r2SCAN on HSE06 geometries run on baddeleyite (zirconia), complex formed by Si on the Zr site and Ti on the Zr site, charge +1, spin 1/2, about C1 symmetry, nucleus: Zr with 7 O at 2.04 to 2.28 Å, 2.18 Å from the atom with the most spin (remark: a lower, rearranged state exists; the isotropic part lacks core polarization; in a test radical the isotropic part was over 25% off the all-electron value) finished: ⁹¹Zr dipolar hyperfine term T (A∥ = a_iso + 2T) = -1.00 MHz
LAK on r2SCAN geometries run on amorphous In-Ga-O with In:Ga = 1:1, Ga atom (bonded to 4 O; 3.64 Å from the defect) at an O vacancy holding one H (charge +1; as H on metal; the missing O was bonded to 1 In and 2 Ga; nearest metals Ga at 1.9 Å, In at 2.2 Å, Ga at 2.4 Å, Ga at 2.9 Å and Ga at 3.5 Å) (remark: such values missed their lab check; a learned potential made the glass; the sign means little, as η is near 1) finished: ⁷¹Ga quadrupolar coupling constant C_Q = 9.5 MHz
r2SCAN on r2SCAN+rVV10 geometries run on dried amorphous SiO2, with strained, exposed Si and 1.4 free OH per nm², intact adsorbed SiH(NMe2)3, coverage 0.69 per nm² (remark: one small patch, and a learned potential made the glass; the surface is metastable, as it has a lower form; at best metastable, as a reacted form is lower) finished: ΔE_vac (adsorbate-covered minus adsorbate-free surface) = -1.30 eV
LDA on r2SCAN+rVV10 geometries run on Au(001)/w-Al₀.₆₇Sc₀.₃₃N(0001)/Au(001) capacitor in short circuit, sharp-interface monodomain model, 8 cation planes, ordered supercell with zigzag minority-cation chains, Au (fcc, Fm-3m) strained to the film's in-plane cell (remark: the same calculation in r2SCAN+rVV10 missed its lab check; includes any change in the interface's bonding) finished: change in electron barrier height on polarisation reversal (pointing away from the electrode minus towards it) = 0.57 eV
r2SCAN+rVV10 run on β-Si3N4(0001) with 6.0 NH2 and 6.0 NH per nm², gain peak (mostly the bend of NH bonded to two Si; the higher in wavenumber of 2 such) in the infrared difference spectrum (after less before, reacting groups only, field normal to the surface, 20 cm-1 line width) of the step Ru(chd)(CO)3 → Ru(chd)(CO)2* + CO (chd = 1,3-cyclohexadiene), 1.5 nm² cell (remark: not checked against measurements; the product may have lower forms) finished: infrared intensity per cell of a single line as high as the gain peak = 9.4 km/mol
HSE06 ΔSCF on r2SCAN+rVV10 geometries run on hexagonal La₂O₃(0001) hydroxylated to 10.0 OH groups/nm², O atom (in C3H8AlO2; bonded to H and Al; accepting an H bond from O) of the adsorbed product of the step O-AlMe(OiPr)* + H2O → O-Al(OH)(OiPr)* + CH4 (earlier: AlMe2(OiPr) monomer binds at O-H and loses Me as CH4), coverage 0.83 × 10¹⁴ cm⁻² (remark: not checked against measurements; one of several forms of this termination; the surface is metastable, as it has a lower form; the product may have lower forms; a little less sure, as it converged slowly) finished: XPS chemical shift of O 1s vs. O bonded to 2 H in H₂O(g) = -4.16 eV
PBEsol on r2SCAN geometries run on IGZO, O recoil, layered, Ga/Zn-ordered structure, axes b < a < c, bonded to 3 In and 1 Zn, 182-atom cell at 0 K, kicked along [-0.74 1 -0.52], 51° from pointing at a bonded neighbour, on a line that passes 0.7 Å from the Ga atom 3.8 Å ahead, one trajectory after a recoil of 17.2 eV (remark: not checked against measurements; may depend on the k-points and the cell's size) finished: total formation energy of the relaxed residual defects = 4.70 eV
RPBE on r2SCAN geometries run on dimolybdenum nitride (I4₁/amd), Fe interstitial (remark: not checked against measurements; the host's order may not be its lowest; the perfect host can distort, which makes this less sure) finished: Fe defect formation energy (reference: elemental bulk Fe) = 3.16 eV
LAK on r2SCAN geometries run on amorphous Ga-Zn-O with Ga:Zn = 1:1, Ga atom (bonded to 4 O; 3.81 Å from the defect) at interstitial H (charge +1; as a hydroxyl; nearest metals Ga at 2.4 Å, Zn at 2.5 Å, Ga at 2.6 Å, Zn at 3.1 Å and Zn at 3.1 Å) (remark: such values missed their lab check; a learned potential made the glass; includes a lasting rearrangement of the glass) finished: ⁷¹Ga quadrupolar coupling constant C_Q = 17.2 MHz
RPBE//rev-vdW-DF2 run on surface reaction SiHCl₃* → SiHCl₂* + Cl* on silicon-terminated tetragonal WSi₂(112) precovered with 4.8 CH₃/nm², simulation cell of 1.24 nm² in the surface plane (remark: the barrier may be too high, as the path starts above the reactants' lowest state; the layer rearranges into a higher form than its reference, and a lower one may exist) finished: transition-state energy referenced to the vapor-phase reactant = 2.81 eV, change in transition-state energy from the clean surface, with both energies relative to the gas = 1.91 eV
ωB97X-D3(BJ) run on gas-phase GeCl₂(CH₃)₂ + Al(CH₃)₃ ligand-exchange product complex before dissociation into GeCl(CH₃)₃ and Al(CH₃)₂Cl, spin-zero state finished: Al–Cl separation for the bond created by the reaction = 2.16 angstrom, MBO of the Al–Cl bond that forms in the reaction = 0.97
HSE06 (partly with r2SCAN force constants) + T-matrix and Boltzmann transport run on 3C-SiC (F-43m), Mg on C's site, neutral, Mg relaxed off the site, like an interstitial beside a vacancy, 1e20 defects/cm³ (remark: the same calculation in r2SCAN missed its lab check; may not be converged in the phonon mesh; from a small supercell, whose images affect the defect strongly) finished: relative decrease in lattice thermal conductivity κ_L at 300 K = 66 %, excess thermal resistivity at 300 K = 3.5 m K/kW
r2SCAN+rVV10 run on Si₀.₅Ge₀.₅(100) surface with OH on the Si atom and H on the Ge atom of every dimer, on alternating sides of the dimer row, etch step (*Ge)(*GeH)(*Si)Si(OH) + HCl(g) → (*GeH)(*Si)SiCl(OH) + *GeH (HCl breaking the Si-Ge back bond), Si site with initial bond lengths Si–O 1.66 Å, Si–Si 2.36 Å, Si–Ge 2.39 and 2.47 Å, cleavage of the 2.39 Å bond, 1.22 nm² surface cell (remark: one random arrangement of the alloy) finished: change in outward dipole moment per cell after the reaction step and removal of any gaseous product, relative to the surface before the step = -0.11 e Å
r2SCAN-D4/SMD//B3LYP-D4 run on Si–H bond-breaking reaction of SiH₂(OH)-H with HF in water, 3 additional explicit H₂O, etchant at 1 mol L⁻¹, associative reaction path (remark: this method missed its lab check) finished: Gibbs free energy of the reactant complex relative to the separated reactants at 25 °C = 14.9 kJ/mol, ΔG_IM relative to the sum of the isolated reactants (adduct intermediate, T = 25 °C) = 45.0 kJ/mol, G(TS2) − G(separated reactants) for the Si–H bond-breaking and H-transfer step at 25 °C = 45.7 kJ/mol, relative Gibbs energy of the post-reaction complex (25 °C, separated reactants as zero) = -82.5 kJ/mol
ωB97M-V/SMD//B3LYP-D4 run on intermediate in the aqueous cleavage of the Si-O bond of Si(CH2OH)(OH)2-OSiH3 (a cluster model of a low-k film or a silane's monolayer) by HF2⁻, 3 further explicit waters, etchant at 1 mol/L, associative path; at this point: adduct finished: Si–O(leaving group) Wiberg bond index = 0.53, intrinsic atomic orbital partial charge on the central silicon atom = 1.80 e, IAO charge on the leaving O = -1.03 e, Wiberg bond order of the new Si–F bond = 0.46
HSE06 run on wurtzite gallium nitride (P6₃mc), complex formed by Mn on the Ga site and a Be interstitial, charge +1, spin 5/2, about Cs symmetry, nucleus: Be with 3 N at 1.66 to 1.72 Å, 4 Ga at 2.27 to 2.61 Å and 1 Mn at 2.28 Å, part of the defect, 2.28 Å from the atom with the most spin finished: isotropic hyperfine coupling constant for ⁹Be = 0.46 MHz, ⁹Be anisotropic hyperfine parameter b (A∥ = a + 2b) = -0.82 MHz, ⁹Be quadrupole coupling constant = 1.83 MHz, asymmetry of the EFG tensor = 0.25, spin density integrated over the atom's Voronoi cell = 0.023 electrons, s-orbital spin population in the atom's PAW sphere = -0.002 electrons
ωB97M-V//ωB97X-D3(BJ) run on gas-phase ligand exchange Ti(CH3)2Cp2 + SiH2Cl2 → Ti(CH3)Cp2Cl + SiH2ClCH3 (remark: not checked against measurements) finished: ΔH of reaction at 298 K = -96.1 kJ/mol, reaction free energy ΔG at 100 °C and 1 bar = -99.1 kJ/mol, reaction free energy ΔG at 200 °C and 1 bar = -99.8 kJ/mol, reaction free energy ΔG at 300 °C and 1 bar = -100.4 kJ/mol, reaction free energy ΔG at 400 °C and 1 bar = -101.0 kJ/mol
r2SCAN run on zinc-blende GaAs (F-43m), Sn on Ga's site next to a vacancy of As, net spin 0 μB at charge +2 and 1 μB at charge +1 (remark: one charge is never the lowest (negative U); this method missed its lab check) finished: E(2+/+) - E_VBM = 0.44 eV, E_CBM - E(2+/+) = 0.52 eV
LAK on r2SCAN geometries run on amorphous In-Ga-Zn oxide (In:Ga:Zn = 5:1:6), O atom (bonded to 3 In at 2.01 to 2.07 Å), defect-free, quenched sample 5 (remark: such values missed their lab check; a learned potential made the glass) finished: ¹⁷O QCC (C_Q) = 4.68 MHz
ωB97X-D3(BJ) run on gas-phase abstraction from SiCl(CH₃)₃ by CH₃ to form Si(CH₃)₃ and CH₃Cl finished: ΔS of reaction at 1 bar and 298 K = 13.6 J/(mol K), vibrational zero-point term in Δ_rH = 14.4 kJ/mol
RPBE//rev-vdW-DF2 run on SiCl4 adsorbed on Si-terminated MnP-type RhSi(011) (axes b < a < c) precovered with 20.2 Rh per nm², 1.58 nm² cell (remark: the same calculation in rev-vdW-DF2 missed its lab check on clean surfaces) finished: E_ads (negative if bound) = 0.27 eV
HSE06 run on O vacancy close to the Si(001)/SiO₂ interface, within non-crystalline SiO₂, 5.3 Å from interface no. 1 (remark: one site in one model; shallow levels aren't counted) finished: charge state of lowest formation energy over the whole Si band gap = 0.00 e
DD-r2SCAN run on monoclinic gallium oxide, complex formed by Fe on the Ga site and Ge on the Ga site, lowest-energy structure taken separately for each charge (remark: the pair may not be bound; not checked against measurements) finished: relaxation volume for q = +2, E_F at the VBM = -1.3 Å3, charge-state +2 relaxation volume, Fermi level pinned to the conduction band edge = 13.1 Å3
PBEsol on rescaled r2SCAN geometries run on nickel monosilicide (Pnma), freestanding 1.11 nm thick membrane with (001) surface orientation, made, 16 atomic planes, both surfaces ending in Si 0.59 Å above the adjacent Ni plane as cut, ordered N overlayer adsorbed on the upper surface at a coverage of 5.9 atoms nm⁻² (remark: this method missed its lab check on elements' work functions) finished: (Φ_top + Φ_bottom)/2 = 4.69 eV